Calculated properties

| Compound | Symmetry | System | Theory | Remark | Result |
|---|---|---|---|---|---|
| gaseous Ni(CO)2(thf) | - | name: dicarbonyl(tetrahydrofuran)nickel | G0W0@ωB97X-D3(BJ)//ωB97X-D3(BJ) | not checked against measurements | IE of occupied level 19, numbered from the top with degenerate levels merged 20.6 eV; IE of occupied level 20, numbered from the top with degenerate levels merged 20.6 eV; IE of occupied level 21, numbered from the top with degenerate levels merged 24.6 eV; IE of occupied level 22, numbered from the top with degenerate levels merged 25.8 eV; IE of occupied level 23, numbered from the top with degenerate levels merged 32.7 eV; IE of occupied level 24, numbered from the top with degenerate levels merged 33.7 eV |
| amorphous Si3N4 with 4.3 NH2 and 4.3 NH per nm² | - | reaction NH2* + H2S → SH* + NH3 (surface group's replacement), 1.16 nm² cell | HSE06-D3(BJ)//r2SCAN+rVV10 | not checked against measurements; its edge-sharing tetrahedra may be unusually reactive; one patch of a glass that a learned potential made; the by-product is still bonded | ΔE (separated reactants → adsorbed products, before desorption) 0.16 eV |
| amorphous Ta2O5 with 4.7 OH groups/nm² | - | surface O atom (bonded to 2 Ta, and to Ti of the adsorbate; 1.8 Å below the adsorbate-free surface's top heavy atom) beside the adsorbed product of the step O-H* + Ti(OiPr)4 → O-Ti(OiPr)3* + iPrOH, coverage 0.79 per nm² | r2SCAN ΔSCF on r2SCAN+rVV10 geometries | its lab check passed, but had no case like this; one small patch, and a learned potential made the glass; the surface is metastable, as it has a lower form; the product may have lower forms | O 1s BE (vs. E_vac of the adsorbate-free surface, one-point calibration to experiment) 534.95 eV; oxygen 1s core-electron binding energy shift (ΔCEBE) from the same level in the substrate -0.28 eV; initial-state term of ΔEB(O 1s) relative to the substrate line -0.28 eV; ΔBE_final(O 1s) vs. substrate peak 0.00 eV |
| ScCp2Cl adsorbed on Al/Sc-terminated Al3Sc(111) precovered with 2.5 (Cp) per nm² | - | 2.03 nm² cell | RPBE//rev-vdW-DF2 | the same calculation in rev-vdW-DF2 missed its lab check on clean surfaces; an adsorbed state may be short-lived | energy of adsorption (negative = exothermic) 0.04 eV; adsorption energy difference from the bare surface (positive if weaker) 0.21 eV |
| anatase TiO2 | I41/amd | Zn on Ti's site, net spin 1 μB at charge +1 and 0 μB at charge 0 | HSE06 | the same atoms are lower as another defect; such values missed their lab check | 1D effective phonon energy ħΩ, charge +1, +1/0 CCD 38 meV; lattice relaxation energy in charge state 0, starting from the relaxed structure of charge state +1 1.52 eV; SHR in charge state 0, from the geometry of charge state +1 32; 1D effective phonon energy ħΩ, charge 0, +1/0 CCD 43 meV; emission FWHM at 0 K for electron capture in charge state +1 0.62 eV |
| GaN(10-10) with NH2 singly capping each uppermost Ga and H singly capping each uppermost N, 6.1 NH2 per nm² of which are substituted by F | - | 0.99 nm² cell | r2SCAN+rVV10 | - | mean QTAIM (Bader) atomic charge of added F bonded to 1 Ga -0.75 e; mean F-Ga bond length for added F bonded to 1 Ga 1.767 Å |
| GaAs(110), with one OH on each top Ga and one H on each top As | - | Si atom (in SiH3; bonded to 3 H, and to O of the surface) of the adsorbed product of the step O-H* + SiH3(NiPr2) → O-SiH3* + HNiPr2, coverage 0.74 per nm² | r2SCAN ΔSCF on r2SCAN+rVV10 geometries | not checked against measurements; the surface is metastable, as it has a lower form; the product may have lower forms | ΔBE(Si 2p3/2) vs. Si bonded to 3 H and N in SiH3(NiPr2)(g) -0.60 eV; initial-state effect on the Si 2p3/2 BE shift relative to the Si atom bonded to 3 H and N in SiH3(NiPr2) vapor 0.52 eV; final-state (screening) contribution to the Si 2p3/2 core-level shift relative to Si bonded to 3 H and N in gaseous SiH3(NiPr2) -1.12 eV |
| GaAs (F-43m) at a substitutional Ti doping level of 6.9×10²⁰ cm⁻³ (Ga-site dopant fraction x = 3.12%) | - | periodic array of neutral dopants, at the undoped r2SCAN lattice, site symmetry -42m, no spin-orbit coupling | TASK on r2SCAN geometries | not checked against measurements; another form is close in energy, and other methods may prefer it; other states lie between the host-like edges | computed ΔEg on doping (host-like band edges) 0.144 eV |
| the gas-phase protolysis WH2Cp2 + PH3 → WH(PH2)Cp2 + H2 | - | - | PBE0-D3(BJ) on a saddle from the learned potential OrbMol-v2 | not checked against measurements; DFT didn't confirm this saddle | TS electronic energy relative to the isolated reactants (singlet surface, step 1 of 2) 330.3 kJ/mol; TS electronic energy relative to the isolated reactants (singlet surface, step 2 of 2) 382.3 kJ/mol |
| reaction Rh(MeCp)(chd)(g) + 12 O2(g) → Rh(s) + 12 CO2(g) + 15/2 H2(g) | - | chd: 1,3-cyclohexadiene | RPBE//rev-vdW-DF2 | this method missed its lab check, putting depositions too far uphill | ΔE_rxn (electronic) -47.02 eV; reaction Gibbs energy at 200 °C with all gaseous species at partial pressures of 1 bar -51.50 eV; reaction Gibbs energy at 300 °C with all gaseous species at partial pressures of 1 bar -52.22 eV; reaction Gibbs energy at 400 °C with all gaseous species at partial pressures of 1 bar -52.97 eV |
| monoclinic hafnium oxide | - | interstitial hydrogen atom next to a substitutional tantalum impurity at the hafnium site, net spin 0 μB at charge +2 and 1 μB at charge +1, in a metastable form at charge +1 | HSE06 | one charge is never the lowest (negative U); the pair isn't bound at some charges; the host also self-traps holes; such energies were too low in their lab check | vertical transition energy for radiative hole capture, initial charge state +1 3.48 eV; vertical excitation energy from the VBM to the defect level, initial charge state +2 5.24 eV |
| SF6 on the (111) face of fluorinated bixbyite Y2O3 with 3.1 bridging F/nm² | - | coverage 0.52 per nm², intact | r2SCAN+rVV10 | - | surface distortion energy 0.01 eV; adsorbate preparation energy 0.03 eV; interaction energy between the deformed adsorbate and the deformed surface -0.54 eV; dispersion component of the adsorption energy from the nonlocal correlation functional -0.27 eV |